MACE-MPA-0 (machine-learned potential) predicts that a neutral cadmium vacancy (V_Cd) in a sheet of HgCd2Cl6 (27-atom simulation cell, with respect to the elemental phases) has a formation energy E_f of 3.43 eV.